Simulation summary

crystal	space group	method	remark	result
ZrMoAl	Amm2, No. 38	r2SCAN meta-GGA	-	calculated density 6.63 g/cm^3; formation energy with respect to competing phases 22 meV/atom; cohesive energy (E_coh) 5.33 eV atom⁻¹; density of states at the Fermi level 0.85 per eV per atom
Tl2Se2S	Cmc21	r²SCAN+rVV10	-	atomic volume 28.3 A^3/atom
Ba4BiS2	Cmcm, No. 63	r2SCAN meta-GGA	the magnetic order is undecided	net magnetization 0.14 μB/atom
Ca2BiO4	Pbam, No. 55	r²SCAN+rVV10	with spin-orbit coupling	formation energy with respect to competing phases 47 meV/atom
MgCd2Te3	Imm2, No. 44	r2SCAN meta-GGA	-	incompressibility 39 GPa
Sc4GeTe3	I4/mmm, No. 139	r2SCAN meta-GGA	-	atomic volume 24.5 A^3/atom
LaYTe3	Cmcm, No. 63	HSE06 hybrid DFT	-	calculated smallest direct gap 1.08 eV
ordered Mg0.25Cd0.5Zn0.25Te	I-4, No. 82	a fit to the RPA's screening (on r²SCAN's bands)	-	inverse range of the dielectric screening 1.12 Å⁻¹
double perovskite LiBa2ReO6	-	r2SCAN meta-GGA	-	net magnetization 0.00 μB/atom
murchisite (Cr5S6)	P-31c	r²SCAN, for the best-conducting or the mean polarisation	above a zero of ε1 at 1.35 eV that is too damped to count	lowest plasmon energy for the most conductive or the average polarisation 21.61 eV
ordered Mg0.5Zn0.5Ga	P4/mmm, No. 123	r2SCAN meta-GGA	-	calculated density 5.64 g/cm^3; formation energy with respect to competing phases 80 meV/atom; cohesive energy (E_coh) 2.26 eV atom⁻¹; density of states at the Fermi level 0.31 per eV per atom
(101) NdIrGe surface	Pnma, No. 62	r2SCAN meta-GGA	-	work function φ 2.64 eV